r2SCAN meta-GGA predicts that B2 ZrRu has a ⟨σ_abs⟩/V over the 700–1350 nm band for a small sphere in H₂O of 4.6 μm² per μm³ and a ⟨σ_abs⟩/V over the 400–700 nm band for a small sphere in H₂O of 10.2 μm² per μm³.
r2SCAN meta-GGA predicts that Pd₄Se [P4̄2₁c, tetragonal] has a ⟨σ_abs⟩/V over the 700–1350 nm band for a small sphere in H₂O of 5.5 μm² per μm³ and a ⟨σ_abs⟩/V over the 400–700 nm band for a small sphere in H₂O of 17.1 μm² per μm³.
r2SCAN meta-GGA gives AuGa₄ [Im3̄m, cubic] a ⟨σ_abs⟩/V over the 700–1350 nm band for a small sphere in H₂O of 1.8 μm² per μm³ and a ⟨σ_abs⟩/V over the 400–700 nm band for a small sphere in H₂O of 7.4 μm² per μm³.
r²SCAN+rVV10 predicts that Nb₆PdPt [Pm3̄, cubic] has a ⟨σ_abs⟩/V over the 700–1350 nm band for a small sphere in H₂O of 2.7 μm² per μm³ and a ⟨σ_abs⟩/V over the 400–700 nm band for a small sphere in H₂O of 9.4 μm² per μm³.
DFT (PBEsol) predicts that AuGa8 [I4/mmm] (wavelength: 633, thickness: 10) has a ⟨σ_abs⟩/V over the 700–1350 nm band for a small sphere in H₂O of 0.8 μm² per μm³ and a ⟨ε2^inter⟩ (λ = 800–2500 nm) of 106.6.
r2SCAN meta-GGA gives LiScSi [P6̄2m, hexagonal] a ⟨σ_abs⟩/V over the 700–1350 nm band for a small sphere in H₂O of 3.4 μm² per μm³ and a ⟨σ_abs⟩/V over the 400–700 nm band for a small sphere in H₂O of 14.6 μm² per μm³.
r2SCAN meta-GGA gives AuZn₄Ga₄ [I4/mmm, tetragonal] a ⟨σ_abs⟩/V over the 700–1350 nm band for a small sphere in H₂O of 0.9 μm² per μm³ and a ⟨σ_abs⟩/V over the 400–700 nm band for a small sphere in H₂O of 4.1 μm² per μm³.
r2SCAN meta-GGA predicts that BaMg₂Pd [Cmcm, orthorhombic] has a ⟨σ_abs⟩/V over the 700–1350 nm band for a small sphere in H₂O of 6.3 μm² per μm³ and a ⟨σ_abs⟩/V over the 400–700 nm band for a small sphere in H₂O of 28.1 μm² per μm³.
r2SCAN meta-GGA gives TiReMn [P3̄m1, trigonal] a ⟨σ_abs⟩/V over the 700–1350 nm band for a small sphere in H₂O of 2.0 μm² per μm³ and a ⟨σ_abs⟩/V over the 400–700 nm band for a small sphere in H₂O of 7.4 μm² per μm³.
r2SCAN meta-GGA predicts that LiPt6Sb [Fm-3m] has a ⟨σ_abs⟩/V over the 700–1350 nm band for a small sphere in H₂O of 3.9 μm² per μm³ and a ⟨σ_abs⟩/V over the 400–700 nm band for a small sphere in H₂O of 11.4 μm² per μm³.
r²SCAN+rVV10 gives Pd₂AuTe₃Se₃ [P31m, trigonal] a ⟨σ_abs⟩/V over the 700–1350 nm band for a small sphere in H₂O of 2.6 μm² per μm³ and a ⟨σ_abs⟩/V over the 400–700 nm band for a small sphere in H₂O of 13.2 μm² per μm³.
r2SCAN meta-GGA predicts that Y₂NiGa₃ [P3m1, trigonal] has a ⟨σ_abs⟩/V over the 700–1350 nm band for a small sphere in H₂O of 5.5 μm² per μm³ and a ⟨σ_abs⟩/V over the 400–700 nm band for a small sphere in H₂O of 16.4 μm² per μm³.